{"formula": "surface reaction NH3(ads) + Br(ads) → NH2(ads) + HBr(ads) on Si-terminated HfSi(210) (lattice parameters b < c < a)", "xc": "harmonic transition-state theory on r2SCAN+rVV10//rev-vdW-DF2", "remark": "the same calculation in rev-vdW-DF2 missed its lab check on barriers; a lower path, on which other bonds change too, may exist", "log10 of the forward reaction rate per site in s⁻¹ at unit coverages and 200 °C": -10.4, "log10 of the forward reaction rate per site in s⁻¹ at unit coverages and 300 °C": -6.4, "log10 of the forward reaction rate per site in s⁻¹ at unit coverages and 400 °C": -3.6, "base-10 logarithm of the per-site reverse rate constant in s⁻¹ at 300 °C and unit coverages": 9.2}
{"formula": "Ru substituting for Al at the coincidence interface of Al-terminated θ-CuAl2(001) with Ti(0001)", "case": "one solute atom per 1.08 nm², matched at 3:15 surface cells, rotated by 15°, Ti strained by 0.1% and -3.6%", "xc": "DFT (r2SCAN)", "remark": "not checked against measurements; an idealized interface, with no sites tried inside the Ti; the partner has distorted; the host has moments that may be an artifact; the interface was relaxed in a higher electronic state", "E_seg at the most stable segregation site, relative to a substitutional site in bulk CuAl2 (negative if bound) [eV]": -1.17}
{"formula": "low-density amorphous InGaZnO4 (5.24 g/cm³)", "case": "O atom (neighbours Ga at 1.87 Å (which has 4 O), In at 2.03 Å (5 O), In at 2.19 Å (5 O); 2.39 Å from the defect) at an O vacancy (charge +2; the missing O was bonded to 1 In and 2 Zn; nearest metals Zn at 2.2 Å, In at 2.4 Å, Zn at 3.0 Å, Ga at 3.1 Å and Ga at 3.2 Å)", "xc": "r2SCAN with a full core hole", "remark": "such values missed their lab check; a learned potential made the glass", "O K-edge NEXAFS onset shift referenced to the same atom without the defect [eV]": -0.94, "E_centroid(with defect) − E_centroid(without defect) for the same atom's O K-edge absorption [eV]": -0.36}
{"formula": "ordered Sc0.125Al0.875N", "sg": "#8", "case": "Gd substituting for Sc (Gd_Sc), an ordered alloy", "xc": "DD-RSH-CAM", "remark": "a further charge may be stable", "most positive thermodynamically stable charge state [e]": 1, "lowest stable charge state [e]": 0.00}
{"formula": "HCl/anatase-TiO2(001) (coverage 1.6 nm⁻², clean starting surface)", "case": "1.28 nm² cell", "xc": "r2SCAN+rVV10", "remark": "a rebuilt layer, which a real surface needn't reach; the starting surface has a lower form", "mean net atomic charge (Bader) of added Cl with 1 Ti neighbours [e]": -0.60, "average Cl–Ti distance for added Cl with 1 bonded Ti neighbours [Å]": 2.279}
{"formula": "hydroxylated α-Al2O3(0001), with 15.3 bridging OH per nm²", "case": "band of the skeletal bend at CH bonded to two C and Ru (mixed with the antisymmetric Ru-C stretch of CH bonded to two C and Ru; one mode per cell) at the reacting site after the step O-H* + Ru(EtCp)2 → O-Ru(EtCp)* + EtCpH, 1.4 nm² cell", "xc": "DFT (PBEsol)", "remark": "such values missed their lab check in r2SCAN+rVV10; the product may have lower forms", "harmonic frequency [1/cm]": 564}
{"formula": "amorphous In-Ga oxide (In:Ga = 2:1)", "case": "Ga atom (bonded to 6 O; to 5 O without the defect; 2.52 Å from the defect) at an O vacancy holding two H (charge +2; as one H on metal and a hydroxyl; the missing O was bonded to 1 In and 2 Ga; nearest metals Ga at 1.8 Å, Ga at 2.0 Å, In at 2.6 Å, In at 3.3 Å and In at 3.3 Å)", "xc": "DFT (r2SCAN)", "remark": "not checked against measurements; a learned potential made the glass; includes a lasting rearrangement of the glass; without the cell's charged background, about 0.2 eV higher per unit of positive charge; with the core hole its sign may differ", "initial-state chemical shift of the Ga 1s binding energy from its mean in the defect-free film [eV]": -0.05, "initial-state Ga 1s core-level binding energy shift relative to the same atom in the defect-free structure [eV]": -0.02}
{"formula": "gaseous IrO(OH)2", "case": "name: dihydroxooxoiridium", "xc": "binary-encounter-Bethe (BEB) theory on G0W0 levels//ωB97X-D3(BJ)", "remark": "not checked against measurements", "total electron-impact ionization cross section at 70 eV [Å²]": 11.3, "total electron-impact ionization cross section at 100 eV [Å²]": 11.4, "total electron-impact ionization cross section at 200 eV [Å²]": 9.65, "total electron-impact ionization cross section at 500 eV [Å²]": 5.99, "total electron-impact ionization cross section at 1000 eV [Å²]": 3.71}
{"formula": "H_i near the a-Al2O3/bixbyite In2O3(001) interface", "case": "2.6 Å into the bixbyite In2O3 from interface 2, bonded to 1 O at charge +1, bonded to 1 In at charge -1", "xc": "TASK", "remark": "one site in one model; shallow levels aren't counted", "stable charge state across the band gap of bixbyite In2O3 [e]": 1}
{"formula": "N vacancy near the SiO2/polar-GaN interfaces", "case": "0.7 Å into the GaN from interface 2, the N face, (000-1), of GaN against SiO2, total charge +1, reaction: among the atoms of the N vacancy + H2, a step that breaks Ga-H and Si-H and forms Ga-H and Si-H", "xc": "HSE06 + transition-state theory with a kT/h prefactor", "remark": "one path at one site in one model; a more direct path may be much lower; the products have a lower arrangement; not checked against measurements", "log10 of the ZPE-corrected reverse rate constant in s⁻¹ at 125 °C": 7.1, "log10 of the ZPE-corrected reverse rate constant in s⁻¹ at 400 °C": 9.7}
{"formula": "(001)-oriented polar orthorhombic Hf0.5Zr0.5O2 (space group Pca2_1) between short-circuited tantalum-terminated TaN(111) electrodes", "case": "8 cation planes thick, ordered alloy, rock-salt TaN strained to fit the film, abrupt single-domain model, polarization counted from cubic fluorite, with 1/2 F added for each outermost cation at its top interface, polarized toward the top interface, at the interface that the polarization points toward", "xc": "r2SCAN+rVV10", "remark": "not checked against measurements; an electrode reconstructed; the film reconstructed here", "maximum height of the film's O atoms above its outermost cation plane [Å]": 1.55}
{"formula": "ordered AlSb0.75As0.25", "sg": "#215", "case": "Li substituting for Al (Li_Al), an ordered alloy", "xc": "r2SCAN+rVV10", "number of unpaired electrons in the 0 charge state": 0.0, "number of unpaired electrons in the -1 charge state": 1, "number of unpaired electrons in the -2 charge state": 0.0, "m_loc(Li), q = -1, PAW-sphere projection [μB]": 0.01}
{"formula": "rocksalt MgO", "case": "Re substituting for Mg (Re_Mg), charge -1, no free-carrier scattering, 1e20 defects/cm³", "xc": "HSE06 (partly with r2SCAN force constants) + T-matrix and Boltzmann transport", "remark": "the same calculation in r2SCAN missed its lab check on dopants that give free carriers", "mean inverse phonon lifetime at 2 THz from the defect mass difference alone [ns⁻¹]": 10, "mean inverse phonon lifetime at 3 THz from the defect mass difference alone [ns⁻¹]": 430, "mean inverse phonon lifetime at 4 THz from the defect mass difference alone [ns⁻¹]": 200, "mean inverse phonon lifetime at 6 THz from the defect mass difference alone [ns⁻¹]": 47, "mean inverse phonon lifetime at 8 THz from the defect mass difference alone [ns⁻¹]": 27, "mean inverse phonon lifetime at 12 THz from the defect mass difference alone [ns⁻¹]": 22}
{"formula": "MoP", "sg": "P-6m2", "case": "Sn migration by the vacancy mechanism, on Mo's site, paired with a vacancy of Mo, rich limits set by the pure elements or spontaneous vacancies, ignoring other compounds", "xc": "RPBE on r2SCAN geometries", "remark": "the same calculation in r2SCAN missed its lab check; a structure wasn't relaxed in its final electronic state; an upper bound; diffusion in real samples may be far faster", "diffusion activation energy at the equilibrium vacancy concentration under Mo-rich conditions [eV]": 5.18, "diffusion activation energy at the equilibrium vacancy concentration under P-rich conditions [eV]": 3.93}
{"formula": "tungsten interstitial in amorphous TiO2", "case": "charge +4, Fermi level at mid-gap, mean over cells' lowest sites", "xc": "PBEsol on r2SCAN geometries", "remark": "not checked against measurements; a learned potential made the glass; charge or spin leaves the guest in some cells", "insertion energy relative to bulk W [eV]": -3.69, "solution energy relative to an isolated W atom [eV]": -12.83}
{"formula": "monolayer MoS2 with one in 16 top-layer S atoms missing", "case": "etch step CH3F(g) → CH3 (near the surface, with no covalent bond to it) + F (on 2 Mo) (CH3F breaking its C-F bond), 1.40 nm² cell", "xc": "rev-vdW-DF2//r2SCAN+rVV10", "remark": "not checked against measurements; its electronic state is in doubt", "E(TS) − E(adsorbed reactants) [eV]": 0.90, "transition-state energy minus the sum of the isolated reactant energies [eV]": 0.69, "reverse barrier height [eV]": 0.11, "effective barrier (largest energy rise from an earlier to a later state along the pathway) [eV]": 0.90}
{"formula": "interstitial H near the interface of amorphous Al2O3 on β-Ga2O3(-201)", "case": "0.2 Å into the β-Ga2O3 from interface 1, bonded to 1 O at charge +1, bonded to 3 Al at charge -1", "xc": "hybrid DFT (HSE06)", "remark": "one site in one model", "integrated spin density in charge state +1 [μB]": 0.00, "shortest interatomic distance from the H atom to a bonded neighbour, O, charge state +1 [Å]": 0.966, "IAO charge of the H atom, charge state +1 [e]": 0.40}
{"formula": "amorphous gallium zinc oxide with an atomic Ga:Zn ratio of 2:1", "case": "O atom (bonded to 4 Ga at 1.82 to 2.24 Å), defect-free, quenched sample 5", "xc": "r2SCAN with semicore states", "remark": "such values missed their lab check; a learned potential made the glass", "C_Q(¹⁷O) [MHz]": 3.17}
{"formula": "ordered Hf0.5Zr0.5O2", "sg": "#7", "case": "Mg–Sr defect pair (Mg_Hf–Sr_Hf), polar orthorhombic phase, Hf and Zr in alternate (001) planes, charge 0, atom: Sr with 8 O at 2.37 to 3.01 Å, part of the defect", "xc": "r2SCAN ΔSCF", "remark": "such values missed their lab check, which had only other elements", "Sr 3d XPS chemical shift vs. Sr on the Hf site (q = -2) [eV]": 1.90, "initial-state component of the Sr 3d XPS chemical shift, referenced to strontium substituting for hafnium in the -2 charge state [eV]": 1.86, "core-hole screening contribution to the Sr 3d binding-energy shift with respect to substitutional Sr_Hf with charge -2 [eV]": 0.04}
{"formula": "hydroxylated bixbyite In2O3(111), with 3.4 bridging OH per nm²", "case": "surface In atom (bonded to 5 O, and to O of the adsorbate; 1.7 Å below the adsorbate-free surface's top heavy atom; one of 2 alike) beside reacted acetic acid (split into C2H3O2 (on In) and H (on O)), coverage 0.56 per nm²", "xc": "PBEsol ΔSCF on r2SCAN+rVV10 geometries", "remark": "its calibration, in a metal, may not carry over; other products may be lower", "EB(In 3d5/2) (adsorbate-free surface E_vac = 0, calibrated to one experimental line) [eV]": 448.51}
{"formula": "Si dangling bond (backed by three N) with P in place of the Si near the interface of SiO2 on Si3N4 (model 2)", "case": "2.3 Å into the amorphous Si3N4 from interface 1", "xc": "hybrid DFT (HSE06)", "remark": "one site in one model; a metastable level; the glass itself may hold the carrier; its depth differs with its charge; this method missed its lab check", "defect level (0/-1) above EV of a-Si3N4 [eV]": 3.50}
{"formula": "Pd2Si", "sg": "#189", "case": "freestanding 1.25-nm-thick (0001)-oriented thin film, 7 atomic layers, both faces Pd/Si-terminated and cut 1.75 Å above the next Pd/Si layer, 300 K, current along [1-100]", "xc": "PBEsol on rescaled r2SCAN geometries", "remark": "not checked against measurements", "ballistic conductance per unit width at E − EF = -0.2 eV [G₀/nm]": 4.86, "ballistic conductance per unit width at E − EF = -0.1 eV [G₀/nm]": 4.17, "ballistic conductance per unit width at E − EF = +0.1 eV [G₀/nm]": 4.50, "ballistic conductance per unit width at E − EF = +0.2 eV [G₀/nm]": 5.17}
{"formula": "V_O near the a-HfO2/a-Al2O3 interface", "case": "5.5 Å into the amorphous HfO2 from interface 1", "xc": "hybrid DFT (HSE06)", "remark": "one site in one model; shallow levels aren't counted; a lower structure may be missing", "lowest-formation-energy charge state with the Fermi level at the valence band edge of amorphous HfO2 [e]": 2, "defect charge state with the Fermi level at the conduction band edge of amorphous HfO2 [e]": 0.00}
{"formula": "SiCl4 adsorbed on Si-terminated CoSi2(111) with 3.4 Cp groups per nm² adsorbed beforehand", "case": "1.49 nm² cell", "xc": "rev-vdW-DF2", "remark": "the search may have missed a lower arrangement of the layer", "net adsorbate charge (Bader partitioning of the electron density) [e]": -0.01, "adsorption-induced work function change [eV]": -0.04, "highest harmonic wavenumber of the adsorbate [1/cm]": 592}
{"formula": "wurtzite AlN", "case": "Mg–Zn defect pair (Mg_Al–Zn_Al), charge 0, spin 1, about Cs symmetry, nucleus: N with 3 Al at 1.92 to 1.93 Å and 1 Zn at 2.13 Å, 3.36 Å from the atom with the most spin", "xc": "r2SCAN on HSE06 geometries", "CQ(¹⁴N) [MHz]": 4.47, "spin density integrated over the atom's Voronoi cell [electrons]": 0.488}
{"formula": "amorphous phase of In-Ga-Zn-O with 5:1:3 cation stoichiometry", "case": "O atom (bonded to 3 In; 3.51 Å from the defect) at an O vacancy with one H 2.4 Å away (charge -1; as H on metal; the missing O was bonded to 2 In, 1 Ga and 1 Zn; the metals nearest to the vacant site are In at 1.5 Å, In at 1.8 Å, Zn at 2.6 Å, Ga at 2.9 Å and Zn at 3.7 Å)", "xc": "DFT (r2SCAN)", "remark": "such values missed their lab check; a learned potential made the glass; it may ionize in a larger cell; metals trap two of the electrons, and in HSE06 such forms are almost never as stable as charge +1", "C_Q(¹⁷O) [MHz]": 5.60, "electric field gradient asymmetry parameter": 0.52}
{"formula": "Y2O3", "sg": "Ia-3", "case": "bixbyite-type structure, in tension along [100], other stresses relaxed", "xc": "DFT (r2SCAN)", "true axial stress σt under 15% tensile strain [GPa]": 27.7, "true axial stress σt under 17.5% tensile strain [GPa]": 32.6}
{"formula": "alpha-GaN", "case": "B–Li defect pair (B_Ga–Li_Ga), charge -1, spin 1/2, about C1 symmetry, nucleus: Ga with 4 N at 1.92 to 2.02 Å, 2.02 Å from the atom with the most spin", "xc": "PBEsol on HSE06 geometries", "e²qQ/h for ⁶⁹Ga [MHz]": 16.0, "spin density integrated over the atom's Voronoi cell [electrons]": -0.002}
{"formula": "a single Re adatom on Ta(110)", "xc": "r2SCAN+rVV10", "shortest distance to an Ta atom at the transition state of the lowest-barrier hop [Å]": 2.39, "height above the topmost atom of the clean surface at the saddle point of the lowest-barrier hop [Å]": 1.76, "net atomic charge from Bader analysis at the saddle of the easiest hop [e]": -0.94, "absolute value of the Hirshfeld-projected spin moment on the adatom, easiest-hop TS [μB]": 0.00}
{"formula": "AlNi", "sg": "#221", "case": "atomic hydrogen adsorbed on the (110) surface, unreconstructed, with the step along [1-11], on the vicinal (5 4 -1) surface with terraces 10.5 Å wide, one H per 9.9 Å of step, with H at the step, bonded to 1 Ni of the step's edge and 1 Ni of the step's foot", "xc": "DFT (PBEsol)", "height relative to the unrelaxed step edge [Å]": -0.32, "signed horizontal distance from the ideal, unrelaxed step edge (downhill positive) [Å]": 1.16, "nearest H–Ni separation [Å]": 1.66}
{"formula": "Bi_Mo point defect in suspended monolayer 2H-MoTe2", "xc": "hybrid DFT (HSE06)", "remark": "such sites, shapes and spins missed their lab check", "shortest Bi–Te interatomic distance at charge -2 [Å]": 2.95, "Bi Bader charge, charge state -2 [e]": 0.79}
{"formula": "manganese interstitial in amorphous HfSiO4", "case": "mean over cells' lowest sites", "xc": "PBEsol on r2SCAN geometries", "remark": "not checked against measurements; a learned potential made the glass; charge or spin leaves the guest in some cells; inside a band", "transition level (+4/+3) above Ev [eV]": -0.37}